Computed values

At the r2SCAN+rVV10 with HSE06 band edges level, Au(001) deposited on ZnF2(110) (rutile structure) shows an electron barrier of 1.36 eV.
At the r2SCAN with HSE06 band edges level, Ta on AlGaSb2(001) (remark: this method failed a lab check: a barrier's change between two contacts on one III–V crystal; this method failed a lab check: a barrier's change between two nitrides or other such compounds on Si or Ge) shows an electron barrier of 0.52 eV and a hole barrier of 0.33 eV.
According to r2SCAN with HSE06 band edges, a Ni2In contact to Ge(111) (remark: this method failed its lab check) has an electron barrier of 0.55 eV and a hole barrier of 0.10 eV.
According to r2SCAN+rVV10 with HSE06 band edges, Fm-3m ThN(100) on I-42d AgAlTe2(110) (remark: this method failed a lab check: a barrier's change between two metals on one substrate) has an electron barrier of 0.56 eV and a hole barrier of 1.40 eV.
At the r2SCAN+rVV10 with HSE06 band edges level, a Ti5Si3(10-10) contact on Mg3P2O8(011) (remark: this method failed a lab check: a barrier's change between two metals on one substrate) shows an electron barrier of 1.82 eV and a hole barrier of 5.42 eV.
At the r2SCAN+rVV10 with HSE06 band edges level, a Pd2Si(0001) contact on RbCl(100) (remark: this method failed a lab check: a barrier's change between two metals on one substrate) shows an electron barrier of 2.40 eV and a hole barrier of 3.90 eV.
At the r2SCAN+rVV10 with HSE06 band edges level, Fm-3m NiSi2(110) on Pnma LaRhO3(100) (remark: this method failed a lab check: a barrier's change between two metals on one substrate) shows an electron barrier of 0.95 eV and a hole barrier of 1.19 eV.
According to r2SCAN+rVV10 with HSE06 band edges, a V2AlC(0001) contact on Zr2N2S(0001) (remark: this method failed a lab check: a barrier's change between two metals on one substrate) has an electron barrier of -0.23 eV and a hole barrier of 1.66 eV.
At the r2SCAN with HSE06 band edges level, a Ta2AlC contact to InGaAs2(001) (remark: this method failed its lab check) shows an electron barrier of -0.08 eV and a hole barrier of 0.60 eV.
At the r2SCAN with HSE06 band edges level, a ZrAg contact to AlN(0001) (remark: this method failed its lab check) shows an electron barrier of 2.51 eV and a hole barrier of 3.10 eV.
At the r2SCAN+rVV10 with HSE06 band edges level, the Re(0001)/ML ZrS2 junction (remark: this method failed a lab check: a barrier's change between two contacts, against spectra) shows an electron barrier of 0.429 eV and a hole barrier of 1.557 eV.
At the r2SCAN+rVV10 with HSE06 band edges level, the Cd(10-10)/ML GaSe junction (remark: this method failed a lab check: a barrier's change between two contacts, against spectra) shows an electron barrier of 0.745 eV and a hole barrier of 2.242 eV.
At the r2SCAN with HSE06 band edges level, a CuGa2 contact to GaAs(100) (remark: this method failed its lab check) shows an electron barrier of 0.75 eV and a hole barrier of 0.48 eV.
According to r2SCAN with HSE06 band edges, an YSb contact to InAs(100) (remark: this method failed a lab check: a barrier's change between two contacts on one III–V crystal; this method failed a lab check: a barrier's change between two nitrides or other such compounds on Si or Ge) has an electron barrier of -0.49 eV and a hole barrier of 0.74 eV.
According to r2SCAN+rVV10 with HSE06 band edges, monolayer GeS on TiSe2 (remark: this method failed a lab check: a barrier's change between two contacts, against spectra) has an electron barrier of 2.061 eV and a hole barrier of 0.338 eV.
At the r2SCAN with HSE06 band edges level, a WB contact to GaAs(100) (remark: this method failed its lab check) shows an electron barrier of 0.87 eV and a hole barrier of 0.35 eV.